Calculated properties

## BaPtIn2Ge (I4mm)
DFT (r2SCAN) results
mean net atomic charge of Ba from Bader analysis: 1.27 e
mean net atomic charge of Pt from Bader analysis: -1.31 e
mean net atomic charge of In from Bader analysis: 0.32 e
mean net atomic charge of Ge from Bader analysis: -0.61 e

## rhombohedral CMgZr2 (R3m, rhombohedral)
DFT (r2SCAN) results
mean net atomic charge of Mg from Bader analysis: 0.46 e
mean net atomic charge of C from Bader analysis: -2.39 e

## Th9PaO20 (P-1)
DFT (r2SCAN) results
mean net atomic charge of Th from Bader analysis: 2.77 e
mean net atomic charge of Pa from Bader analysis: 2.72 e
mean net atomic charge of O from Bader analysis: -1.38 e

## monoclinic AgYZn11 (C2/m, monoclinic)
DFT (r2SCAN) results
mean net atomic charge of Y from Bader analysis: 1.63 e
mean net atomic charge of Ag from Bader analysis: -0.58 e
mean net atomic charge of Zn from Bader analysis: -0.10 e

## orthorhombic Cs2KNaSe2 (Ibam, orthorhombic)
r2SCAN+rVV10 results
mean net atomic charge of Cs from Bader analysis: 0.74 e
mean net atomic charge of K from Bader analysis: 0.75 e
mean net atomic charge of Na from Bader analysis: 0.82 e
mean net atomic charge of Se from Bader analysis: -1.53 e

## monoclinic AuMg2Sr2 (C2/c, monoclinic)
DFT (r2SCAN) results
mean net atomic charge of Sr from Bader analysis: 1.21 e
mean net atomic charge of Mg from Bader analysis: 0.27 e
mean net atomic charge of Au from Bader analysis: -2.96 e

## triclinic C9H9ClCuN5 (P-1, triclinic)
r2SCAN+rVV10 results
mean net atomic charge of Cu from Bader analysis: 0.75 e
mean net atomic charge of C from Bader analysis: 0.24 e
mean net atomic charge of N from Bader analysis: -0.61 e
mean net atomic charge of H from Bader analysis: 0.09 e
mean net atomic charge of Cl from Bader analysis: -0.70 e

## monoclinic Ba3BrTl (P21/m, monoclinic)
r2SCAN+rVV10 results
mean net atomic charge of Ba from Bader analysis: 0.99 e
mean net atomic charge of Tl from Bader analysis: -2.06 e
mean net atomic charge of Br from Bader analysis: -0.91 e